DFT results

vdW-DF3-opt2 predicts that RbNaCdSnCl6 (R3, No. 146) has a formation enthalpy of -1.54 eV/atom. r2SCAN meta-GGA gives MoSi2-type FeAl2 a VRH shear modulus G of 132.8 GPa, an E_VRH of 314.1 GPa, an elastic constant C11 of 306.4 GPa, an elastic constant C12 of 90.43 GPa and an elastic constant C13 of 114.2 GPa. MS-PBEl gives HfTeH2 (R3m, No. 160) a volume of 13.6 A^3/atom. HSE06 hybrid DFT predicts that Ta2W2Nb (I4mm, No. 107) has a volume of 17.0 A^3/atom. SevenNet-l3i5 (machine-learned potential) predicts that Hf3VP4 (P3m1) (on the lattice of Hf3TiP4) has a lowest q = 0 optical phonon frequency ν_opt (minus sign if imaginary) of 67.88 cm^-1. PET-OMAD-S (machine-learned potential) predicts that ZrAgGa2 (P4/mmm, No. 123) (biaxial ε∥ = -1.5%, (001) plane) (remark: without LO-TO splitting) has a maximum zone-center phonon frequency (no LO-TO splitting) of 223 cm^-1. HSE06 hybrid DFT predicts that CsCu2BiCl6 (R-3, No. 148) (under 1.5 GPa) has a computed band gap of 3.61 eV. HSE06 hybrid DFT predicts that CaTiNbIr2 (I-4m2) has a computed band gap of 0.00 eV. BEEF-vdW predicts that FeRuPt4 (Cmmm, No. 65) has a N(E) within ~0.4 eV of EF of 1.008 states/eV per atom, a spin polarization around the Fermi energy of 1.47 %, a maximum atom-resolved spin moment of 3.112 μ_B and an E_mix (ref. RuPt2 and FePt2, both I4/mmm) of 5.871 meV atom⁻¹. r2SCAN meta-GGA predicts that PdAuZn (Cm, No. 8) (biaxial ε∥ = -1.5%, (001) plane) (remark: without LO-TO splitting) has a maximum zone-center phonon frequency (no LO-TO splitting) of 195 cm^-1. DFT-LDA predicts that K2AuCuSe2 (C2/m) (remark: doubtful) has a mean high-frequency relative permittivity of 6.048 and a n∞ (orientational average) of 2.459. DFT (PBEsol) predicts that Fe2InB2 (Cmmm, No. 65) (keeping the Fe2AlB2 lattice) (remark: without LO-TO splitting) has a maximum zone-center phonon frequency (no LO-TO splitting) of 986 cm^-1. r2SCAN meta-GGA gives CaYPd2 (P4/mmm) a N(E) within ~0.2 eV of EF of 0.472 states/eV per atom and a mean Fermi velocity ⟨vF⟩ of 6.189 10⁵ m/s. HSE06+D3(BJ) predicts that TeSe3O8 (Ama2, No. 40) has a computed band gap of 4.66 eV. r2SCAN meta-GGA gives Sr2ZrO4 (Pbam, No. 55) a formation enthalpy of -3.39 eV/atom. DFT-LDA gives RbTaOI2Br2 (C2, No. 5) a formation enthalpy of -1.75 eV/atom. SevenNet-l3i5 (machine-learned potential) predicts that CaCuF6 (R-3) (+0.8% biaxial strain in the (0001) plane) has a volume of 14.2 A^3/atom. DFT (PBEsol) gives LiScSe2 (P-3m1, No. 164) an ε(0) of 21.4. DFT (PBEsol) predicts that NaMg2InSe3S (Cm, No. 8) has a polycrystalline transverse sound velocity of 1.787 km s⁻¹ and a Debye temperature from elastic constants of 199.9 K. r2SCAN meta-GGA predicts that NbPd (P4/mmm, No. 123) has a N(E) within ~0.2 eV of EF of 0.748 states/eV per atom, a mean Fermi velocity ⟨vF⟩ of 5.501 10⁵ m/s, a VRH shear modulus G of 75.00 GPa, an E_VRH of 200.7 GPa, an elastic constant C11 of 370.9 GPa and an elastic constant C12 of 98.56 GPa. DFT (PBEsol) gives Sr2LaNbO6 (I4/m, No. 87) a volume of 14.9 A^3/atom. PBEsol+D3(BJ) predicts that BaSrSbCl (R3m) has a hole effective mass mh* harmonically averaged over directions of 0.470 m_0. DFT (PBEsol) predicts that InYAl4 (P-3m1, No. 164) has a N(E) within ~0.4 eV of EF of 0.498 states/eV per atom, an elastic constant C11 of 107.4 GPa, an elastic constant C12 of 56.93 GPa, an elastic constant C13 of 46.73 GPa, an elastic constant C33 of 142.0 GPa and an elastic constant C44 of 9.06 GPa. PBE0+SOC gives baddeleyite-type TaNO (biaxial ε∥ = +1.6%, (010) plane) a computed band gap of 3.81 eV. As measured, unstrained TaNO (P21/c) has a band gap of 2.5 eV (approximate value).